Calculations on Ti on Al's site next to Y on Al's site in wurtzite AlN [P63mc] (charge -1, spin 1, about Cs symmetry, nucleus: N with 2 Al at 1.81 Å, 1 Y at 2.12 Å and 1 Ti at 2.18 Å, 2.18 Å from the atom with the most spin) with DD-PBE0 on HSE06 geometries yield an isotropic part of the nitrogen-14 hyperfine tensor of -2.84 MHz, a nitrogen-14 anisotropic hyperfine parameter (A∥ − a)/2 of -0.52 MHz, a quadrupolar coupling constant C<sub>Q</sub> for nitrogen-14 of -1.29 MHz and a ∫(ρ↑ − ρ↓) dV over the atom's Voronoi cell of 0.055 electrons.